Simulation summary

When a free-standing 0.7 nm thick (10-10) film of Ru (space group P63/mmc) (6 atomic layers, both faces Ru-terminated and cut 0.78 Å above the next layer, with 8.7 F atoms/nm² adsorbed in an ordered layer on the top face, 300 K, current along [1-210], by projection on atomic spheres) is calculated with r2SCAN meta-GGA (remark: magnetic here, unlike the bulk, perhaps spuriously; functionals differ widely on its moments), the share of the ballistic conductance (layer 6 from the top) is 18.6 %.
We ran r2SCAN meta-GGA on a suspended (111)-oriented film, 1.84 nm in thickness, of CoSi2 (space group Fm-3m, #225) (conduction along [10-1] at 300 K, partitioned by atomic-sphere projection weights, slab of 18 atomic layers cleaved to leave Si 0.77 Å above the underlying Co plane on each face, ordered array of 8.2 F adatoms per nm² on the upper face) (remark: partly reconstructed from the ideal cut) and found that its share of the ballistic conductance (layer 12 from the top, Si) is 1.8 %, its share of the ballistic conductance (layer 13 from the top, Si) is 2.0 %, its share of the ballistic conductance (layer 14 from the top, Co) is 14.5 %, its share of the ballistic conductance (layer 15 from the top, Si) is 1.9 %, its share of the ballistic conductance (layer 16 from the top, Si) is 2.4 % and its share of the ballistic conductance (layer 17 from the top, Co) is 18.0 %.
When a suspended (110)-oriented film, 3.04 nm in thickness, of NiAl (space group Pm-3m, #221) (15 ML, T = 300 K, I ∥ [001], atomic-sphere projection) is calculated with r2SCAN meta-GGA, the share of the ballistic conductance (layer 1 from the top, Al/Ni) is 8.2 %, the share of the ballistic conductance (layer 2 from the top, Al/Ni) is 6.8 %, the share of the ballistic conductance (layer 3 from the top, Al/Ni) is 6.8 %, the share of the ballistic conductance (layer 4 from the top, Al/Ni) is 6.4 %, the share of the ballistic conductance (layer 5 from the top, Al/Ni) is 6.0 % and the share of the ballistic conductance (layer 6 from the top, Al/Ni) is 6.2 %.
When a suspended (110)-oriented film, 1.09 nm in thickness, of Ir (space group Fm-3m, #225) (slab of 8 atomic layers, ordered H adlayer (9.5 atoms/nm²) on the top surface, 300 K, transport along [1-10], projected onto atomic spheres) is calculated with r2SCAN meta-GGA, the share of the ballistic conductance (layer 6 from the top) is 9.6 %, the share of the ballistic conductance (layer 7 from the top) is 12.7 % and the share of the ballistic conductance (layer 8 from the top) is 16.8 %.
We ran r2SCAN meta-GGA on a suspended (111)-oriented film, 1.1 nm in thickness, of Rh (space group Fm-3m, #225) (slab of 5 atomic layers, ordered F adlayer (8 atoms/nm²) on the top surface, 300 K, transport along [10-1], projected onto atomic spheres) and found that its share of the ballistic conductance (on the adsorbed F) is 0.9 %, its share of the ballistic conductance (layer 1 from the top) is 20.6 %, its share of the ballistic conductance (layer 2 from the top) is 19.2 %, its share of the ballistic conductance (layer 3 from the top) is 16.7 %, its share of the ballistic conductance (layer 4 from the top) is 20.4 % and its share of the ballistic conductance (layer 5 from the top) is 22.3 %.